{"formula": "LiNbO3-type PbZnO3", "sg": "R3c", "case": "at 300 K", "xc": "r2SCAN", "frequency below which phonons contribute 50% of κ_L [cm^-1]": 48, "frequency below which phonons contribute 90% of κ_L [cm^-1]": 148}